Compound & System & Functional & Result \\
\hline
second transition structure in the aqueous cleavage of the silicon-silicon bond of SiH$_2$(SiH$_3$)-SiH$_3$ (a cluster model of silicon) by HF & 6 further explicit waters, etchant at 1 mol/L, associative path; at this point: Si-Si breaks and H transfer & ωB97M-V/SMD//B3LYP-D4 & Wiberg bond order (WBO) of the silicon–silicon bond to the leaving group 0.14; IAO partial charge of the central Si 0.84 e; IAO-derived partial atomic charge on the Si being displaced -0.06 e \\
second transition state in the aqueous cleavage of the Si-Si bond of Si(OH)3-Si(SiH3)2GeH3 (a cluster model of SiGe) by water & 3 further explicit waters, in pure water, associative path; at this point: Si-Si breaks & ωB97M-V/SMD//B3LYP-D4 & Wiberg bond order (WBO) of the silicon–silicon bond to the leaving group 0.22; IAO partial charge of the central Si 1.87 e; IAO-derived partial atomic charge on the Si being displaced -0.48 e \\
the first transition state in the aqueous oxidation of the Si-Si bond of Si(OH)2-Si on an edge of a ten-atom cage cut from silicon and capped with H, as on a (100) face (a cluster model of silicon) by H2O2 with HCl & 3 further explicit waters, etchant at 1 mol/L, its parts already together, multistep oxidation; at this point: Si-O forms and H transfer & ωB97M-V/SMD//B3LYP-D4 & Wiberg bond order (WBO) of the silicon–silicon bond to the leaving group 0.91; IAO partial charge of the central Si 1.01 e; IAO-derived partial atomic charge on the Si being displaced -0.01 e; Si-O WBO (bond being formed) 0.41 \\
intermediate in the aqueous cleavage of the Si-Si bond of SiHF2-SiH3 (a cluster model of silicon) by HF with H3O⁺ & 3 further explicit waters, etchant at 1 mol/L, its parts already together, associative path; at this point: adduct & ωB97M-V/SMD//B3LYP-D4 & Wiberg bond order (WBO) of the silicon–silicon bond to the leaving group 0.93; IAO partial charge of the central Si 1.32 e; IAO-derived partial atomic charge on the Si being displaced 0.30 e \\